Simulation summary

Q: What does ωB97M-V//ωB97X-D3(BJ) give for cleavage of free Fe(CO)4(PH3)⁺ into Fe(CO)4 and PH3 with the charge remaining on Fe(CO)4 (remark: not checked against measurements; far from the other functionals; the double hybrid and the other functionals disagree; a ground state's spin is unsure)?
A: The fragmentation energy at 0 K is 1.32 eV.

Q: What does transition-state theory on rev-vdW-DF2//r²SCAN+rVV10 give for the ligand transfer F* + HCl → Cl* + HF, which hands Cl to a top Al atom (originally bonded to 2 O and 2 F) on amorphous-phase Al2O3, θ(F) = 7.2 nm⁻² (1.11 nm² cell) (remark: r2SCAN+rVV10 missed its lab check on barriers; a lower path may exist; one patch of a glass that a learned potential made; the barrier may be largely the molecule's release from another site; the products lie above the transition state; the surface is metastable, as it has a lower form)?
A: The log10(rate/s⁻¹) per free site, from the gas at 1 Torr and 150 °C is 0.4, the log10(rate/s⁻¹) per free site, from the gas at 1 Torr and 250 °C is 0.8, the log10(rate/s⁻¹) per free site, from the gas at 1 Torr and 350 °C is 1.1, the lg(k/s⁻¹) at 150 °C, reactant already adsorbed is 4.6, the lg(k/s⁻¹) at 250 °C, reactant already adsorbed is 6.0 and the lg(k/s⁻¹) at 350 °C, reactant already adsorbed is 7.0.

Q: What does LAK on r²SCAN geometries give for a Ga atom (bonded to 4 O; 2.42 Å from the defect) at interstitial H (charge -1; as a hydroxyl; nearest metals Zn at 2.1 Å, Ga at 2.4 Å, In at 2.5 Å, Zn at 2.6 Å and Zn at 2.7 Å) in amorphous InGaZnO4 (remark: such values missed their lab check; a learned potential made the glass; metals trap two of the electrons, and in HSE06 such forms are almost never as stable as charge +1; includes a lasting rearrangement of the glass)?
A: The ⁷¹Ga quadrupole coupling C_Q (eQV_zz/h) is 12.0 MHz.

Task: estimate the r2SCAN result for Si3N4 [P63/m] (β-Si3N4-type structure, in shear on (10-10) along [-12-10], other stresses relaxed) (remark: not checked against measurements; the crystal gives way abruptly).
Answer: shear strain (engineering) at peak stress 26.7 %

Q: What does HSE06 (relaxed in HSE06) give for chlorine incorporated in place of oxygen in an amorphous In-Ga-O network (In-to-Ga ratio of 2 to 1) (at an O site originally bonded to Ga at 1.86 Å, Ga at 1.94 Å, In at 2.26 Å, Fermi level at the conduction band minimum, against ½Cl2 and ½O2) (remark: a learned potential made the glass; not checked against measurements; one site in one model)?
A: The energy required to form the defect in charge state +1 is 1.66 eV.

Task: estimate the scalar-relativistic LDA result for the Hf–Hf pair (neutral atoms, isolated) (lowest electronic state found, relative to the separate atoms) (remark: not checked against measurements).
Answer: interaction energy ΔE_int at 0.9 Å 425.4 eV and interaction energy ΔE_int at 1 Å 250.6 eV

Q: What does r²SCAN-D4//ωB97X-D3(BJ) give for the gas-phase dissociative electron attachment e⁻ + CrO2HEt → Cr(O)HEt + O⁻ (remark: not checked against measurements; the double hybrid and the other functionals disagree)?
A: The thermochemical reaction threshold ΔE(0 K) is 4.30 eV.

Task: estimate the r2SCAN result for tetragonal YCo2B2 [No. 139] (remark: not checked against measurements).
Answer: percentage B s character of the projected density of states at the Fermi level 3 % and PDOS_B-p(E_F)/ΣPDOS(E_F) 21 %

Task: estimate the scalar-relativistic Hartree-Fock result for the zinc–germanium neutral-atom pair in isolation (lowest electronic state found, spin-unrestricted) (remark: unlike r2SCAN's).
Answer: net number of unpaired spins at a separation of 0.5 Å 4 and net number of unpaired spins at a separation of 0.8 Å 2

Task: estimate the scalar-relativistic r²SCAN result for an isolated pair of neutral H and Ir atoms (lowest electronic state found, positive if the Ir end is positive).
Answer: dipole moment with the atoms 0.07 Å apart -0.03 D, dipole moment with the atoms 0.1 Å apart -0.03 D, dipole moment with the atoms 0.125 Å apart -0.03 D, dipole moment with the atoms 0.15 Å apart -0.03 D, dipole moment with the atoms 0.2 Å apart -0.01 D and dipole moment with the atoms 0.25 Å apart 0.02 D

Task: estimate the optB88-vdW on rev-vdW-DF2 geometries result for an ordered monolayer of the phosphonic acid C10H6F17O3P (R-PO(OH)2 → RPO3H* + H*, R = 1H,1H,2H,2H-perfluorodecyl, H* on a surface anion) on pristine (001) facet of monoclinic-phase WO3 (remark: not checked against measurements; a small difference, which magnifies errors; at one density or more, protons moved, so the layer isn't quite the equation's product).
Answer: grafting energy per additional molecule between grafting densities of 1.84 and 3.69 nm⁻² (negative = favourable) -3.3 eV

Q: What does PBEsol give for rutile-type TiO2 with 1 substitutional Sr on the Ti sublattice and 1 vacancy on the O sublattice per 8-formula-unit cell (lowest arrangement found, stress-free, space group Cm, the ideal rutile cell's axes a ≤ b, single domain at 0 K and fixed strain) (remark: the same calculation in r2SCAN+rVV10 missed its lab check; undoped rutile TiO2 comes out much too soft)?
A: The secant permittivity along b between ±1 MV/cm is 29.8, the change in b-axis polarization from 0 to 1 MV/cm, for the stiffer sign of the field is 2.50 μC/cm², the b-axis energy storage density (ESD) at 1 MV/cm in the stiffer sense is 1.23 J/cm³, the induced dipole moment per unit volume at 1 MV/cm along the dielectrically softer sense of b is 2.60 μC/cm² and the volumetric capacitive energy density at 1 MV cm⁻¹ along b, for the field sign giving the larger induced polarization is 1.29 J/cm³.

Task: estimate the HSE06 result for V_O–2Cl complex near the interface of a-Al2O3 on a-InGaZnO4 (0.6 Å into the amorphous Al2O3 from interface 1) (remark: one site in one model; a lower structure may be missing; not checked against measurements).
Answer: E_reaction (passivation, Cl2 reservoir) at E_F = E_midgap of amorphous InGaZnO4, negative for exothermic 1.41 eV and passivation energy from 2 HCl with H2 as by-product, negative when exothermic, Fermi level mid-gap in amorphous InGaZnO4 3.37 eV

Q: What does DD-PBE0 give for nitrogen substituting for oxygen in amorphous indium gallium zinc oxide (In:Ga:Zn = 4:2:3) (at an O site originally bonded to Ga at 1.80 Å, Zn at 1.89 Å, In at 2.14 Å) (remark: a learned potential made the glass; not checked against measurements, and a related check on crystals missed; a single hole may be bound too weakly; one site in one model)?
A: The effective electron–electron correlation energy U is -0.28 eV.

Task: estimate the rev-vdW-DF2//r²SCAN+rVV10 result for NO/α-cristobalite SiO2(101), surface groups: 2.4 OSiMe3 nm⁻² + 2.4 OH nm⁻² (coverage 0.61 per nm², intact) (remark: not checked against measurements; one of several forms of this termination; at best metastable, as a reacted form is lower in r2SCAN+rVV10).
Answer: adsorption energy E_ads (negative = exothermic) -0.23 eV

Task: estimate the r²SCAN+rVV10 result for the reaction Si-H* + MoOF4 → Si-(MoOF4·H)* on Si(100)-(2×1):H with one H per dimer atom (1.18 nm² cell) (remark: not checked against measurements).
Answer: energy of the adsorbed products relative to the separated reactants 0.03 eV

Task: estimate the optB88-vdW//rev-vdW-DF2 result for the CO/MoSi2(110) adlayer (tetragonal, Mo/Si-terminated substrate) (1.25 nm² cell) (remark: not checked against measurements; a forced packing, past saturation).
Answer: coverage-averaged adsorption energy at 12.0/nm², per adsorbate, negative when stable -1.07 eV, coverage-averaged adsorption energy at 13.6/nm², per adsorbate, negative when stable -0.86 eV and coverage-averaged adsorption energy at 16.8/nm², per adsorbate, negative when stable -0.51 eV

Q: What does vdW-DF2 give for Br2/NH-terminated TiN(111), NH filling the next N layer (coverage 1.08 per nm², reacted: split into Br (on Ti) and Br (unbound), 1 Br-Br bond opened) (remark: an idealized termination)?
A: The minimum Br-Ti distance between adsorbate Br and surface Ti is 2.39 Å.

Q: What does ωB97M-V/SMD//B3LYP-D4 with 12 explicit outer waters plus a DLPNO-CCSD(T) correction found without them give for the aqueous half-reaction [SnCl(OH)3(H2O)2] + 2 H⁺ + 2 e⁻ ⇌ [SnCl(OH)(H2O)2] + 2 H2O (remark: the method's mean absolute error on like measurements is 0.09 V)?
A: The standard reduction potential vs. SHE is 0.07 V.

Task: estimate the BEEF-vdW on rescaled rev-vdW-DF2 geometries result for Ru in place of one Zr atom 4.3 Å below the Si-terminated ZrSi2(021) surface (axes c < a < b) (remark: the same calculation in rev-vdW-DF2 missed its lab check on pure metals).
Answer: substitution energy E_sub (Ru on the Zr site, elemental solid reference states) 2.63 eV and E_seg (vs. equivalent site 4.6 Å deep, negative when this site is preferred) 0.11 eV

Q: What does ωB97M-V//ωB97X-D3(BJ) give for the gas-phase ion-pair formation e⁻ + CN → N⁺ + C⁻ + e⁻ (parent molecule: cyano radical) (remark: not checked against measurements)?
A: The thermochemical reaction threshold ΔE(0 K) is 20.67 eV.

Task: estimate the HSE06 on r²SCAN geometries result for an O atom (neighbours Ga at 1.84 Å (which has 3 O), Ga at 1.87 Å (5 O), In at 2.10 Å (6 O); 3.12 Å from the defect) at an O vacancy (charge +1; the missing O was bonded to 1 In and 2 Ga; nearest metals Ga at 1.8 Å, Ga at 2.0 Å, In at 2.3 Å, Ga at 3.4 Å and Zn at 3.6 Å) in amorphous multicomponent oxide with In, Ga and Zn cations in a mole ratio of 2:3:1 (remark: a learned potential made the glass; this form is never the stable one in HSE06).
Answer: local s spin magnetization inside the PAW sphere 0.006 electrons and p-orbital spin population in the atom's PAW sphere 0.038 electrons

Q: What does transition-state theory on HSE06-D3(BJ)//r²SCAN+rVV10 give for tetrakis(dimethylamido)hafnium adsorbed on a full inhibitor layer of aniline (bound by aniline + OH* → C6H6N* + H2O; 3.6 per nm²) on w-CoO(0001) with a bridging OH density of 5.7 × 10¹⁴ cm⁻² (Co native oxide model) (1.40 nm² cell, gas at 10 Pa) (remark: not checked against measurements; with estimated vibrations)?
A: The log10 of the equilibrium fractional coverage by the intact molecule at 250 °C, ignoring reactions is -7.7.

Q: What does rev-vdW-DF2 give for Mo deposition via MoF5(g) + 5/4 SiH4(g) → Mo(s) + 5/4 SiF4(g) + 5/2 H2(g) (remark: this method missed its lab check, putting depositions too far uphill)?
A: The ΔE_rxn (electronic) is -5.82 eV, the free energy of reaction, ΔG_r, at 200 °C and a partial pressure of 1 bar for each gas is -6.34 eV, the free energy of reaction, ΔG_r, at 300 °C and a partial pressure of 1 bar for each gas is -6.44 eV and the free energy of reaction, ΔG_r, at 400 °C and a partial pressure of 1 bar for each gas is -6.54 eV.

Q: What does one-shot HSE06 on r²SCAN+rVV10 orbitals and geometries give for a freestanding (-111)-oriented monoclinic ZrO2 (P21/c) thin film with a thickness of 6 cation layers (bare, doped with 2 Y for Zr and 1 O vacancy per 44 Å² cell, dopants in the second cation layer) (remark: not checked against measurements)?
A: The E_sol vs. Y2O3 (bixbyite, consumed) and ZrO2 (monoclinic, released) is 0.438 eV per Y.

Task: estimate the r2SCAN result for a Ga atom (bonded to 4 O; 3.74 Å from the defect) at interstitial H (charge -1; as a hydroxyl; nearest metals Zn at 2.3 Å, Ga at 2.3 Å, Ga at 2.5 Å, Ga at 3.2 Å and Zn at 3.3 Å) in amorphous oxide of Ga and Zn in the atomic ratio 1:1 (remark: such values missed their lab check; a learned potential made the glass; it may ionize in a larger cell; metals trap two of the electrons, and in HSE06 such forms are almost never as stable as charge +1; includes a lasting rearrangement of the glass).
Answer: ⁷¹Ga quadrupole coupling C_Q (eQV_zz/h) 21.1 MHz and asymmetry parameter η of the electric field gradient tensor 0.34

Task: estimate the r²SCAN+rVV10//rev-vdW-DF2 result for the reaction TiCl4(g) + 14/3 Al(CH3)2Cl(g) + 7/2 H2(g) → TiAl(s) + 7/3 Al(CH3)Cl2(g) + 4/3 AlCl3(g) + 7 CH4(g) (remark: this method missed its lab check, putting depositions too far uphill).
Answer: ΔE_rxn (electronic) -4.69 eV, free energy of reaction, ΔG_r, at 200 °C and a partial pressure of 1 bar for each gas -4.28 eV, free energy of reaction, ΔG_r, at 300 °C and a partial pressure of 1 bar for each gas -4.31 eV and free energy of reaction, ΔG_r, at 400 °C and a partial pressure of 1 bar for each gas -4.31 eV

Q: What does r2SCAN give for substitutional P on the Hf site (P_Hf) in monoclinic HZO [No. 4] (an ordered alloy)?
A: The d_min(P–O), q = +1 is 1.55 Å, the phosphorus displacement from the lattice site in the +1 charge state is 0.70 Å, the d_min(P–O), q = -1 is 1.65 Å and the phosphorus displacement from the lattice site in the -1 charge state is 0.59 Å.

Q: What does ωB97X-D3(BJ) give for the MoO2Br2 + SiH2Cl2 → MoO2BrCl + SiH2BrCl ligand-exchange transition state in the gas phase (singlet path)?
A: The bond-forming Si···Br distance is 2.53 Å and the BO_Mayer(Si–Br) of the forming bond is 0.60.

Q: What does PBEsol give for a random distribution of aluminum vacancies in cubic rhodium aluminide [No. 221] (11.8 per 100 lattice sites, or 24% of the Al sites)?
A: The typical d_NN(Al–Al) is 2.86 Å, the typical distance d(Al–Rh) to the closest Rh atom is 2.49 Å and the typical d_NN(Rh–Rh) is 2.83 Å.

Q: What does transition-state theory on optB88-vdW//r²SCAN+rVV10 give for the reaction Hf(NMe2)4 → C8H23HfN4* + H* (by C-H scission; Hf(NMe2)4 = tetrakis(dimethylamido)hafnium) at a full inhibitor layer of thiophene (bound by thiophene → C4H3S* + ½ H2; 4.7 per nm²) on bare copper(111) (1.48 nm² cell, gas at 10 Pa) (remark: not checked against measurements; a product has no bond to the surface, and might desorb; an unconfirmed saddle; the inhibitors move aside, over an unknown barrier; with estimated vibrations)?
A: The log10(k_rev/s⁻¹) at 250 °C is 7.2.

Task: estimate the ωB97M-V//ωB97X-D3(BJ) result for gas-phase cleavage of the parent ion MoCl4Br⁺ into the fragment ion MoCl3Br⁺ and atomic Cl (remark: not checked against measurements).
Answer: fragmentation energy at 0 K 1.19 eV